crystal  case  functional  remark  result
thermal ALD of Ru on Ru(0001) from RuH2(PF3)4, then CH3CH2I, then H2  doses: 10 Pa for 2 s then 100 Pa for 10 s then 100 Pa for 10 s, with 5 s purges  a mean-field microkinetic model on optB88-vdW//rev-vdW-DF2 (worse than guessing on published processes)  this model missed its lab check; unlimited, CVD-like growth from an endless supply of gas, with solid C favoured  net Ru growth per cycle (100 °C) 0.21 atoms/nm²; net Ru growth per cycle (200 °C) 0.27 atoms/nm²
thermally driven ALD of RuSi (pulse order: RuCl4, SiCl4, H2) on the CsCl-type RuSi(110) surface terminated by ruthenium and silicon  doses: 10 Pa for 2 s then 100 Pa for 10 s then 100 Pa for 10 s, with 5 s purges  a mean-field microkinetic model on r²SCAN+rVV10//rev-vdW-DF2 (worse than guessing on published processes)  this model missed its lab check; growth from the precursor alone may be false; the precursor may be bound too weakly, as this method favours another spin; self-limited growth, off the film's composition  net Ru growth per cycle (100 °C) 0.88 atoms/nm²; net Si growth per cycle (100 °C) 0.00 atoms/nm²; net Ru growth per cycle (200 °C) 2.6 atoms/nm²; net Si growth per cycle (200 °C) 0.0082 atoms/nm²; net Ru growth per cycle (300 °C) 2.4 atoms/nm²; net Si growth per cycle (300 °C) 0.00 atoms/nm²